First-principles data

Q: What does r²SCAN give for Cu3 Sr2 Zn2 (space group C2/m, No. 12)?
A: The unscreened Drude ħω_p is 4.96 eV, the minimum unscreened ħω_p over polarizations is 3.36 eV, the lowest plasmon energy is 9.08 eV, the localized surface plasmon resonance quality factor −ε1/ε2 at 633 nm is 1.0, the solar absorptance of an opaque sample is 33 % and the fraction of daylight transmitted by a 10-nm-thick film is 46 %.

Q: What does r²SCAN give for Cd1 Cu2 Pr2 (space group C2/m, No. 12)?
A: The unscreened Drude ħω_p is 3.69 eV, the minimum unscreened ħω_p over polarizations is 3.24 eV, the lowest plasmon energy is 12.00 eV, the localized surface plasmon resonance quality factor −ε1/ε2 at 633 nm is 0.58, the solar absorptance of an opaque sample is 37 % and the fraction of daylight transmitted by a 10-nm-thick film is 37 %.

Q: What does r²SCAN give for La5 Ni1 Sn2 (space group Pbam, No. 55)?
A: The unscreened Drude ħω_p is 1.73 eV, the minimum unscreened ħω_p over polarizations is 1.11 eV, the lowest plasmon energy is 12.01 eV, the solar absorptance of an opaque sample is 47 %, the fraction of daylight transmitted by a 10-nm-thick film is 28 % and the energy width ΔE of the hyperbolic window is 0.00 eV.

Q: What does r²SCAN give for Ag1 Al1 Mg1 (space group Imma, No. 74)?
A: The unscreened Drude ħω_p is 5.46 eV, the minimum unscreened ħω_p over polarizations is 5.34 eV, the lowest plasmon energy is 11.76 eV, the localized surface plasmon resonance quality factor −ε1/ε2 at 633 nm is 0.61, the solar absorptance of an opaque sample is 28 % and the fraction of daylight transmitted by a 10-nm-thick film is 14 %.

Task: estimate the r²SCAN result for MgAgGa14 (space group P4/mmm).
Answer: unscreened Drude ħω_p 8.33 eV, minimum unscreened ħω_p over polarizations 7.63 eV, lowest plasmon energy 13.63 eV, localized surface plasmon resonance quality factor −ε1/ε2 at 633 nm 2.7, solar absorptance of an opaque sample 9 % and fraction of daylight transmitted by a 10-nm-thick film 9 %

Q: What does r²SCAN give for Ba1 In2 La1 (space group P4/mmm, No. 123)?
A: The unscreened Drude ħω_p is 3.79 eV, the minimum unscreened ħω_p over polarizations is 3.13 eV, the lowest plasmon energy is 9.57 eV, the localized surface plasmon resonance quality factor −ε1/ε2 at 633 nm is 0.42, the solar absorptance of an opaque sample is 41 % and the fraction of daylight transmitted by a 10-nm-thick film is 28 %.

Task: estimate the r²SCAN result for Ni2 U1 (space group P6_3/mmc, No. 194).
Answer: unscreened Drude ħω_p 1.42 eV, lowest plasmon energy 15.25 eV, localized surface plasmon resonance quality factor −ε1/ε2 at 633 nm 0.03, solar absorptance of an opaque sample 35 %, fraction of daylight transmitted by a 10-nm-thick film 13 % and average interband contribution to Im(ε) in the 800–2500 nm range 67

Task: estimate the r²SCAN result for Ga4 La1 Pt6 (space group P-6m2, No. 187).
Answer: unscreened Drude ħω_p 3.91 eV, minimum unscreened ħω_p over polarizations 3.78 eV, lowest plasmon energy 12.47 eV, localized surface plasmon resonance quality factor −ε1/ε2 at 633 nm 0.04, solar absorptance of an opaque sample 43 % and fraction of daylight transmitted by a 10-nm-thick film 24 %

Q: What does r²SCAN give for Ga5 Ni6 Zn1 (space group Cmmm, No. 65)?
A: The unscreened Drude ħω_p is 6.87 eV, the minimum unscreened ħω_p over polarizations is 6.73 eV, the lowest plasmon energy is 15.34 eV, the localized surface plasmon resonance quality factor −ε1/ε2 at 633 nm is 0.15, the solar absorptance of an opaque sample is 38 % and the fraction of daylight transmitted by a 10-nm-thick film is 41 %.

Task: estimate the r²SCAN result for Al1 Fe1 Ir2 (space group Fm-3m, No. 225).
Answer: unscreened Drude ħω_p 4.40 eV, lowest plasmon energy 20.65 eV, solar absorptance of an opaque sample 49 %, fraction of daylight transmitted by a 10-nm-thick film 16 % and average interband contribution to Im(ε) in the 800–2500 nm range 14

Q: What does r²SCAN+rVV10 give for Si2 Sn1 Te3 Y6 (space group C2/m, No. 12)?
A: The unscreened Drude ħω_p is 1.82 eV, the minimum unscreened ħω_p over polarizations is 1.70 eV, the lowest plasmon energy is 15.05 eV, the solar absorptance of an opaque sample is 60 %, the fraction of daylight transmitted by a 10-nm-thick film is 41 % and the energy width ΔE of the hyperbolic window is 0.00 eV.

Q: What does r²SCAN give for Ir2 Mg2 Si1 (space group Immm, No. 71)?
A: The unscreened Drude ħω_p is 5.71 eV, the minimum unscreened ħω_p over polarizations is 4.59 eV, the lowest plasmon energy is 19.12 eV, the localized surface plasmon resonance quality factor −ε1/ε2 at 633 nm is 0.25, the solar absorptance of an opaque sample is 44 % and the fraction of daylight transmitted by a 10-nm-thick film is 42 %.

Task: estimate the r²SCAN result for La3 Si4 Zn4 (space group Immm, No. 71).
Answer: unscreened Drude ħω_p 2.78 eV, minimum unscreened ħω_p over polarizations 2.61 eV, lowest plasmon energy 13.88 eV, solar absorptance of an opaque sample 48 %, fraction of daylight transmitted by a 10-nm-thick film 22 % and energy width ΔE of the hyperbolic window 0.00 eV

Task: estimate the r²SCAN result for In1 Pt1 Ru1 Zr1 (space group I-4m2, No. 119).
Answer: unscreened Drude ħω_p 4.78 eV, minimum unscreened ħω_p over polarizations 1.83 eV, lowest plasmon energy 13.93 eV, solar absorptance of an opaque sample 44 %, fraction of daylight transmitted by a 10-nm-thick film 18 % and energy width ΔE of the hyperbolic window 1.08 eV

Q: What does r²SCAN give for TmAuAl (space group Pnma)?
A: The unscreened Drude ħω_p is 3.74 eV, the minimum unscreened ħω_p over polarizations is 2.89 eV, the lowest plasmon energy is 14.16 eV, the localized surface plasmon resonance quality factor −ε1/ε2 at 633 nm is 0.04, the solar absorptance of an opaque sample is 42 % and the fraction of daylight transmitted by a 10-nm-thick film is 29 %.

Q: What does r²SCAN give for SrNi2Cu4 (space group I4/mmm)?
A: The unscreened Drude ħω_p is 3.66 eV, the minimum unscreened ħω_p over polarizations is 2.97 eV, the lowest plasmon energy is 8.71 eV, the localized surface plasmon resonance quality factor −ε1/ε2 at 633 nm is 0.24, the solar absorptance of an opaque sample is 39 % and the fraction of daylight transmitted by a 10-nm-thick film is 25 %.

Task: estimate the r²SCAN result for Pd6GeBi (space group P4/mmm).
Answer: unscreened Drude ħω_p 3.53 eV, minimum unscreened ħω_p over polarizations 3.28 eV, lowest plasmon energy 14.11 eV, localized surface plasmon resonance quality factor −ε1/ε2 at 633 nm 0.19, solar absorptance of an opaque sample 37 % and fraction of daylight transmitted by a 10-nm-thick film 13 %

Task: estimate the r²SCAN result for LaMg10Zn2 (space group Fmmm).
Answer: unscreened Drude ħω_p 4.21 eV, minimum unscreened ħω_p over polarizations 3.42 eV, lowest plasmon energy 11.12 eV, localized surface plasmon resonance quality factor −ε1/ε2 at 633 nm 1.0, solar absorptance of an opaque sample 24 % and fraction of daylight transmitted by a 10-nm-thick film 20 %

Q: What does r²SCAN give for Sr2PdSi2 (space group C2/m)?
A: The unscreened Drude ħω_p is 2.67 eV, the minimum unscreened ħω_p over polarizations is 1.05 eV, the lowest plasmon energy is 12.54 eV, the solar absorptance of an opaque sample is 51 %, the fraction of daylight transmitted by a 10-nm-thick film is 39 % and the energy width ΔE of the hyperbolic window is 0.38 eV.

Task: estimate the r²SCAN result for Al3 Ca2 Cu1 (space group P6_3/mmc, No. 194).
Answer: unscreened Drude ħω_p 3.64 eV, minimum unscreened ħω_p over polarizations 3.07 eV, lowest plasmon energy 13.17 eV, solar absorptance of an opaque sample 36 %, fraction of daylight transmitted by a 10-nm-thick film 22 % and energy width ΔE of the hyperbolic window 0.00 eV

Q: What does r²SCAN give for B6 Mo1 Nb2 (space group P6/mmm, No. 191)?
A: The unscreened Drude ħω_p is 5.89 eV, the minimum unscreened ħω_p over polarizations is 5.76 eV, the lowest plasmon energy is 23.75 eV, the localized surface plasmon resonance quality factor −ε1/ε2 at 633 nm is 0.59, the solar absorptance of an opaque sample is 25 % and the fraction of daylight transmitted by a 10-nm-thick film is 19 %.

Q: What does r²SCAN+rVV10 give for Ag1 Sb2 Se4 (space group C2/m, No. 12)?
A: The unscreened Drude ħω_p is 2.88 eV, the minimum unscreened ħω_p over polarizations is 2.21 eV, the lowest plasmon energy is 15.94 eV, the solar absorptance of an opaque sample is 59 %, the fraction of daylight transmitted by a 10-nm-thick film is 25 % and the energy width ΔE of the hyperbolic window is 0.00 eV.

Q: What does r²SCAN give for Ag6 Hf1 Zr1 (space group Pmm2, No. 25)?
A: The unscreened Drude ħω_p is 3.90 eV, the minimum unscreened ħω_p over polarizations is 3.31 eV, the lowest plasmon energy is 10.43 eV, the localized surface plasmon resonance quality factor −ε1/ε2 at 633 nm is 0.01, the solar absorptance of an opaque sample is 43 % and the fraction of daylight transmitted by a 10-nm-thick film is 28 %.

Task: estimate the r²SCAN result for In3 La2 Rh1 (space group Pmm2, No. 25).
Answer: unscreened Drude ħω_p 3.35 eV, minimum unscreened ħω_p over polarizations 2.15 eV, lowest plasmon energy 11.92 eV, solar absorptance of an opaque sample 44 %, fraction of daylight transmitted by a 10-nm-thick film 30 % and energy width ΔE of the hyperbolic window 0.00 eV

Q: What does r²SCAN give for Ca2AuGeSi2 (space group Fmmm)?
A: The unscreened Drude ħω_p is 2.07 eV, the minimum unscreened ħω_p over polarizations is 1.68 eV, the lowest plasmon energy is 13.49 eV, the solar absorptance of an opaque sample is 56 %, the fraction of daylight transmitted by a 10-nm-thick film is 22 % and the energy width ΔE of the hyperbolic window is 0.00 eV.

Q: What does r²SCAN give for B6 Sc2 Zn1 (space group Pbam, No. 55)?
A: The unscreened Drude ħω_p is 3.63 eV, the minimum unscreened ħω_p over polarizations is 2.31 eV, the lowest plasmon energy is 19.80 eV, the solar absorptance of an opaque sample is 50 %, the fraction of daylight transmitted by a 10-nm-thick film is 36 % and the energy width ΔE of the hyperbolic window is 0.00 eV.

Q: What does r²SCAN+U give for Bi1 Fe1 O6 Sb1 (space group P312, No. 149)?
A: The unscreened Drude ħω_p is 1.93 eV, the minimum unscreened ħω_p over polarizations is 1.79 eV, the lowest plasmon energy is 17.56 eV, the solar absorptance of an opaque sample is 78 %, the fraction of daylight transmitted by a 10-nm-thick film is 78 % and the energy width ΔE of the hyperbolic window is 0.00 eV.

Q: What does r²SCAN give for BaRu2Ge2 (space group I4/mmm)?
A: The unscreened Drude ħω_p is 2.86 eV, the minimum unscreened ħω_p over polarizations is 2.53 eV, the lowest plasmon energy is 12.38 eV, the solar absorptance of an opaque sample is 56 %, the fraction of daylight transmitted by a 10-nm-thick film is 34 % and the energy width ΔE of the hyperbolic window is 0.00 eV.

Q: What does r²SCAN give for Al2 Mn1 Rh3 (space group P-3m1, No. 164)?
A: The unscreened Drude ħω_p is 4.50 eV, the minimum unscreened ħω_p over polarizations is 4.12 eV, the lowest plasmon energy is 19.59 eV, the solar absorptance of an opaque sample is 47 %, the fraction of daylight transmitted by a 10-nm-thick film is 25 % and the energy width ΔE of the hyperbolic window is 0.00 eV.

Q: What does r²SCAN give for SrNi6Ge4 (space group P-6m2)?
A: The unscreened Drude ħω_p is 3.07 eV, the minimum unscreened ħω_p over polarizations is 2.61 eV, the lowest plasmon energy is 16.55 eV, the localized surface plasmon resonance quality factor −ε1/ε2 at 633 nm is 0.17, the solar absorptance of an opaque sample is 43 % and the fraction of daylight transmitted by a 10-nm-thick film is 30 %.

Task: estimate the r²SCAN result for TaNi2Ru (space group P4/mmm).
Answer: unscreened Drude ħω_p 4.03 eV, minimum unscreened ħω_p over polarizations 3.61 eV, lowest plasmon energy 15.85 eV, solar absorptance of an opaque sample 37 %, fraction of daylight transmitted by a 10-nm-thick film 9 % and energy width ΔE of the hyperbolic window 0.00 eV

Q: What does r²SCAN give for YRuRhSi2 (space group I-4m2)?
A: The unscreened Drude ħω_p is 4.95 eV, the minimum unscreened ħω_p over polarizations is 4.29 eV, the lowest plasmon energy is 17.33 eV, the solar absorptance of an opaque sample is 46 %, the fraction of daylight transmitted by a 10-nm-thick film is 28 % and the energy width ΔE of the hyperbolic window is 0.00 eV.